* Hf2LiN3 (C2/m, monoclinic): r²SCAN theoretical density 9.91 g/cm^3, ΔE vs. competing phases 43 meV/atom, cohesive energy 6.55 eV per atom
* AgCrO4 (Cmcm): r2SCAN+U theoretical density 4.38 g/cm^3, ΔE vs. competing phases 42 meV/atom
* Cs4GeI12Mg3 (R-3m, rhombohedral): r2SCAN+rVV10 theoretical density 4.53 g/cm^3, ΔE vs. competing phases 20 meV/atom, cohesive energy 2.83 eV per atom
* IrMg2Si (P6_3/mmc, hexagonal): r²SCAN theoretical density 6.72 g/cm^3, ΔE vs. competing phases -71 meV/atom, cohesive energy 4.45 eV per atom, density of states at the Fermi energy 0.18 per eV per atom